Within HISS, In3 Pd2 (P-3m1) (remark: doubtful) is found to have a mean density of states in a window of roughly ±0.4 eV centred on EF of 0.260 states/eV per atom.

Within DFT-r2SCAN, an indium-for-silicon substitution (site 2 of 2) in Hf3 N8 Si3 (C2) (1 in 6) is found to have a length of lattice vector a of 9.673 Å, a cell length b of 7.304 Å, a length of lattice vector c of 6.625 Å, an average bond length at the dopant site (4 nearest neighbors) of 2.214 Å and a relative change in volume per atom of 4.529 %.

A (100)-oriented surface of O'3-NaNiO2 (C2/m) (5.0 Å film) was studied in DFT-r2SCAN, where its mean nearest-neighbour (NN) spacing equals 1.923 Å, its film thickness t from the outermost nuclear positions equals 4.857 Å and its minimum distance between any two atoms equals 1.814 Å.

Au5 Ca1 Mg1 (I-4m2) was studied in BEEF-vdW, where its ΔHf equals -0.53 eV atom⁻¹.